WC run on MgSr2B2O6 (C2/m), -1.5% biaxial strain in the (010) plane finished: average electron effective mass = 0.51 m_0
GGA-PBE run on HgCd2MgSe4 (Pmm2), +3% uniaxial strain along [010] finished: average electron effective mass = 0.06 m_0
GFN1-xTB (tight binding) run on TiO2(B) (C2/m), +1.5% biaxial strain in the (100) plane, other dimensions held (remark: doubtful) finished: average electron effective mass = 2.61 m_0; vs expt.: unstrained TiO2 (anatase, I41/amd): electron mass 1 m_e (approximate)
DFT-LDA run on Mn2P2O7 (P21/c), +1.6% biaxial strain in the (001) plane, other dimensions held (remark: not the ground state) finished: average electron effective mass = 2.91 m_0
GGA-PBEsol run on ordered Si0.5Ge2.5N4 (Pm), +0.75% shear strain between [010] and [001] finished: average electron effective mass = 0.29 m_0
GGA-PBEsol run on SnNa4O3 (Cc), -1.6% biaxial strain in the (100) plane finished: average electron effective mass = 1.42 m_0
DFT-LDA run on ordered In1.5Ga0.5S3 (R3), -3% biaxial strain in the (0001) plane (remark: doubtful: the gap is so narrow that the bands may be inverted) finished: average electron effective mass = 0.06 m_0
GGA-PBEsol run on Hf3GeO8 (Cmmm), at 6 GPa finished: average electron effective mass = 0.73 m_0